MnFe4Ge6 (space group C2) / r2SCAN (remark: the magnetic order is undecided) / magnetic moment per atom: 0.29 μB/atom
Cs2Sr3Br8 (space group C2/m) / r2SCAN+rVV10 / magnetic moment per atom: 0.00 μB/atom
Sr2GdCu3O7 (space group Pmmm) / r2SCAN / magnetic moment per atom: 0.00 μB/atom
BaCu3S3 (space group Pnma) / r2SCAN+rVV10 / magnetic moment per atom: 0.00 μB/atom